Within r2SCAN, an excess Be atom in non-crystalline Ta$_{75}$Si$_{25}$ (relaxed from the largest voids, site-averaged) (remark: a learned potential made the glass) is found to have a Be magmom, relaxed site of 0 Bohr magnetons and a relaxed NN distance around Be of 2.22 Å.

Within r2SCAN, an excess Be atom in non-crystalline Ru$_{72}$B$_{28}$ (relaxed from the largest voids, site-averaged) (remark: a learned potential made the glass) is found to have a magnetic moment of Be at the easiest hop's saddle of 0 Bohr magnetons and a closest-atom distance from Be at the transition state of the lowest-barrier diffusion hop of 2.05 Å.

an excess Be atom in non-crystalline W$_{64}$B$_{20}$N$_{16}$ (relaxed from the largest voids, site-averaged) was studied in r2SCAN (remark: a learned potential made the glass), where its magnetic moment of Be at the easiest hop's saddle equals 0 Bohr magnetons and its closest-atom distance from Be at the transition state of the lowest-barrier diffusion hop equals 1.66 Å.

The Be$_\text{Ta}$ defect in tantalum metal (space group No. 136) (lowest-energy inequivalent site) was studied in r2SCAN, where its atomic magnetic moment of beryllium equals 0 Bohr magnetons, its defect relaxation volume equals -9.3 Å^3 and its d$_{min}$(Be-Ta) equals 2.67 Å.